With ωB97M-V//ωB97X-D3(BJ), we obtain for the ion-pair process e⁻ + Ir(CO)(NO) → [Ir(NO)]⁻ + [CO]⁺ + e⁻ (gas phase) (remark: not checked against measurements) a thermodynamic energy threshold E_thr at 0 K of 15.18 eV.

With PBE0-D3(BJ)//ωB97X-D3(BJ), we obtain for the AlCl2(PH3) + Cl⁺ + 2e⁻ channel in the electron ionization of gas-phase AlCl3(PH3) (remark: not checked against measurements) a thermodynamic energy threshold E_thr at 0 K of 18.03 eV.

Calculations on the AlH(NCO) + H⁺ + 2e⁻ channel in the electron ionization of gas-phase AlH2(NCO) with ωB97M-V//ωB97X-D3(BJ) (remark: not checked against measurements) yield a thermodynamic energy threshold E_thr at 0 K of 17.11 eV.

With ωB97M-V//ωB97X-D3(BJ), we obtain for the gas-phase dissociative ionization e⁻ + SFCl → SCl⁺ + F + 2 e⁻ (remark: not checked against measurements) a thermodynamic energy threshold E_thr at 0 K of 13.17 eV.

With CCSD(T)//ωB97X-D3(BJ), we obtain for the gas-phase dissociative electron attachment e⁻ + TaF(OH) → Ta(OH) + F⁻ (remark: not checked against measurements; a ground state's spin is unsure; spin-contaminated) a thermodynamic energy threshold E_thr at 0 K of 3.26 eV.

With r2SCAN-D4//ωB97X-D3(BJ), we obtain for F atom elimination upon electron attachment to isolated BF2(OH2) yielding BF(OH2)⁻ as fragments held weakly together (remark: not checked against measurements) a thermodynamic energy threshold E_thr at 0 K of 2.71 eV.

Calculations on dissociative ionization of gaseous CH2FCN to CH2F⁺ + CN + 2e⁻ by electron impact (parent molecule: fluoroacetonitrile) with B2GP-PLYP-D3(BJ)//ωB97X-D3(BJ) (remark: this method's mean absolute error is over its lab check's limit) yield a thermodynamic energy threshold E_thr at 0 K of 14.09 eV.

With B2GP-PLYP-D3(BJ)//ωB97X-D3(BJ), we obtain for the gas-phase dissociative electron attachment e⁻ + Ru(allyl)2 → Ru(allyl)⁻ + allyl (remark: not checked against measurements; a ground state's spin is unsure; lacks the spin-orbit correction) a thermodynamic energy threshold E_thr at 0 K of 3.00 eV.

With CCSD(T)//ωB97X-D3(BJ), we obtain for the gas-phase ion-pair formation e⁻ + NHMe → CH2=NH⁺ + H⁻ + e⁻ (parent molecule: methylaminyl radical) (remark: not checked against measurements) a thermodynamic energy threshold E_thr at 0 K of 10.46 eV.

Calculations on dissociative ionization of gaseous PtBr(CO)2 to PtBr(CO)⁺ + CO + 2e⁻ by electron impact with ωB97M-V//ωB97X-D3(BJ) (remark: not checked against measurements) yield a thermodynamic energy threshold E_thr at 0 K of 10.52 eV.

Calculations on the NClBr + Br⁺ + 2e⁻ channel in the electron ionization of gas-phase NClBr2 with r2SCAN-D4//ωB97X-D3(BJ) (remark: not checked against measurements) yield a thermodynamic energy threshold E_thr at 0 K of 12.77 eV.

With B2GP-PLYP-D3(BJ)//ωB97X-D3(BJ), we obtain for the gas-phase dissociative ionization e⁻ + Nb(OMe) → Nb + OCH3⁺ (rearranged) + 2 e⁻ (remark: not checked against measurements) a thermodynamic energy threshold E_thr at 0 K of 11.50 eV.

With PBE0-D3(BJ)//ωB97X-D3(BJ), we obtain for the gas-phase dissociative ionization e⁻ + ZnMe(nBu) → ZnMe + nBu⁺ (rearranged) + 2 e⁻ (remark: not checked against measurements) a thermodynamic energy threshold E_thr at 0 K of 9.83 eV.

With ωB97M-V//ωB97X-D3(BJ), we obtain for the CF3CHI + H⁺ + 2e⁻ channel in the electron ionization of gas-phase CF3CH2I (parent molecule: 1,1,1-trifluoro-2-iodoethane) a thermodynamic energy threshold E_thr at 0 K of 17.72 eV.

Calculations on the polar dissociation of an isolated SnOF molecule to SnF⁺ and O⁻ by electron impact with B2GP-PLYP-D3(BJ)//ωB97X-D3(BJ) (remark: not checked against measurements) yield a thermodynamic energy threshold E_thr at 0 K of 9.20 eV.

Calculations on the gas-phase dissociative electron attachment e⁻ + Sn(iPr)(NMe2) → Sn(NMe2)⁻ + iPr with PBE0-D3(BJ)//ωB97X-D3(BJ) (remark: not checked against measurements) yield a thermodynamic energy threshold E_thr at 0 K of 1.24 eV.

Calculations on the gas-phase ion-pair formation e⁻ + Al(CF3)Cl2 → Al(CF3)Cl⁺ (rearranged) + Cl⁻ + e⁻ with ωB97M-V//ωB97X-D3(BJ) (remark: not checked against measurements) yield a thermodynamic energy threshold E_thr at 0 K of 7.81 eV.

With CCSD(T)//ωB97X-D3(BJ), we obtain for the reaction CoOBr(g) + e⁻ → CoO⁺(g) + Br(g) + 2e⁻ (remark: not checked against measurements) a thermodynamic energy threshold E_thr at 0 K of 12.13 eV.

With B2GP-PLYP-D3(BJ)//ωB97X-D3(BJ), we obtain for the gas-phase dissociative ionization e⁻ + BCl3(py) → BCl3 + pyridine⁺ + 2 e⁻ (py: pyridine) (remark: not checked against measurements) a thermodynamic energy threshold E_thr at 0 K of 10.28 eV.

Calculations on the gas-phase ion-pair formation e⁻ + SnMe3(OAc) → SnMe2(OAc)⁺ + CH3⁻ + e⁻ with B2GP-PLYP-D3(BJ)//ωB97X-D3(BJ) (remark: not checked against measurements) yield a thermodynamic energy threshold E_thr at 0 K of 8.82 eV.

With r2SCAN-D4//ωB97X-D3(BJ), we obtain for the gas-phase dissociative ionization e⁻ + Si(iBu)F3 → Si(iBu)F2 + F⁺ + 2 e⁻ (remark: not checked against measurements) a thermodynamic energy threshold E_thr at 0 K of 24.41 eV.

With B2GP-PLYP-D3(BJ)//ωB97X-D3(BJ), we obtain for the gas-phase dissociative ionization e⁻ + SnMe3(SiCl3) → SnMe2(SiCl3) + CH3⁺ + 2 e⁻ (remark: not checked against measurements) a thermodynamic energy threshold E_thr at 0 K of 12.64 eV.

With ωB97M-V//ωB97X-D3(BJ), we obtain for GeHBr⁻ formation by electron attachment to gas-phase GeH2Br with loss of a neutral hydrogen atom (remark: not checked against measurements) a thermodynamic energy threshold E_thr at 0 K of 0.50 eV.

With B2GP-PLYP-D3(BJ)//ωB97X-D3(BJ), we obtain for the gas-phase dissociative ionization e⁻ + In(hmds) → In⁺ + hmds + 2 e⁻ (hmds: bis(trimethylsilyl)amido) (remark: not checked against measurements) a thermodynamic energy threshold E_thr at 0 K of 9.46 eV.